Calculated properties

formula; symmetry; case; method; remark; emission bandwidth at 0 K for electron capture by a center of charge +2 [eV]; photoluminescence linewidth at 0 K for recombination of a valence-band hole with the defect in charge state +1 [eV]
α-quartz silicon dioxide; #154; interstitial Pt (Pt_i), spin magnetic moments of 0 and 1 μB in charge states +2 and +1, respectively; DD-r2SCAN; "a lower electronic state was found; such values missed their lab check"; 0.66; 0.55